RS-DDH predicts that InS (Pnnm) (+0.5% biaxial strain in the (100) plane) has a calculated band gap of 2.07 eV. As measured, unstrained InS (orthorhombic, Pnnm) has a band gap of 2.07 eV (4.2 K).
B1WC predicts that MoSTe (R3m) has a calculated band gap of 1.14 eV.